Simulation summary

ordered Hf₀.₅Ti₀.₅GeO₄ (No. 12)
functional: DFT (r2SCAN)
formation energy per atom: -2.7 eV/atom

Sn4S3Te (C2/m)
functional: DFT (r2SCAN)
formation energy per atom: -0.3 eV/atom